r2SCAN run on ZnSe, defect pair of In replacing Zn and interstitial H, defect charge of 0 (remark: such values missed their lab check, which had only other elements) finished: mean initial-state Se 3d binding energy shift of 3 atoms at 2.7 Å from the defect centre, relative to the pristine crystal = -0.01 eV, mean initial-state Zn 2p binding energy shift of 3 atoms at 2.9 Å from the defect centre, relative to the pristine crystal = -0.11 eV, mean initial-state Se 3d binding energy shift of 3 atoms at 3.5 Å from the defect centre, relative to the pristine crystal = -0.04 eV, ΔE_B(Se 3d) w.r.t. perfect bulk (initial-state approx., 1 atom, 3.7 Å from defect center) = 0.05 eV, mean initial-state Zn 2p binding energy shift of 4 atoms at 4.4 Å from the defect centre, relative to the pristine crystal = 0.04 eV, mean initial-state Se 3d binding energy shift of 2 atoms at 4.7 Å from the defect centre, relative to the pristine crystal = 0.06 eV